{"compound": "reduced-density amorphous InGaZnO4 (ρ = 5.53 g cm⁻³)", "system": "O atom (bonded to 1 Ga and 2 Zn; 3.14 Å from the defect) at interstitial H (charge -1; as a hydroxyl; nearest metals Zn at 2.4 Å, Zn at 2.5 Å, Zn at 2.6 Å, In at 3.3 Å and Ga at 3.4 Å)", "method": "r2SCAN", "remark": "such values missed their lab check; a learned potential made the glass; it may ionize in a larger cell; metals trap two of the electrons, and in HSE06 such forms are almost never as stable as charge +1; includes a lasting rearrangement of the glass; the sign means little, as η is near 1", "¹⁷O QCC (C_Q) [MHz]": -4.79, "quadrupolar asymmetry": 0.91}
{"compound": "alpha-quartz SiO2", "space_group": "P3221", "system": "As on Si's site next to C on Si's site, charge +1, C1 symmetry, atom: the defect's C, with 3 O as neighbours", "method": "r2SCAN", "maximum eigenvalue of the atom's 3×3 on-site Hessian block (all other atoms frozen) [eV/Å²]": 74.9, "on-site force constant along the intermediate principal axis (all other atoms fixed) [eV/Å²]": 71.2, "self-force constant along the softest principal axis with the rest of the lattice frozen [eV/Å²]": 16.1}